First-principles data

M-O4TaY (C2/c); TPSS (remark: doubtful: it includes the strain energy of another functional's geometry); energy relative to the P-4m2 structure: -202.5 meV/atom
zinc cadmium telluride ZnCdTe2 (R3m); PBE+D3 (remark: doubtful: it includes the strain energy of another functional's geometry); energy relative to the P-4m2 structure: 5.56 meV/atom
hafnium zirconium oxide HfZrO4 (P21/c); MACE-MPA-0 (machine-learned potential); energy relative to the P-4m2 structure: -10.76 meV/atom
HfTiO4 (P21/c); PBE; energy relative to the P-4m2 structure: -97.19 meV/atom
hafnium tin oxide HfSnO4 (P21/c); r²SCAN (remark: doubtful: it includes the strain energy of another functional's geometry); energy relative to the P-4m2 structure: -70.70 meV/atom
magnesium zinc oxide MgZnO2 (R-3m); LDA; energy relative to the P-4m2 structure: -21.67 meV/atom
ScTaO4 (C2/c); PBEsol (remark: doubtful: it includes the strain energy of another functional's geometry); energy relative to the P-4m2 structure: -78.61 meV/atom